Calculations on the Sn<sub>Ga</sub>–F<sub>i</sub> center in wurtzite gallium(III) nitride (charge 0, Cs symmetry) with RPBE at r2SCAN's lattice yield an interatomic distance d_F–Ga from the defect F, averaged over 2 adjacent Ga atoms of 2.032 Å.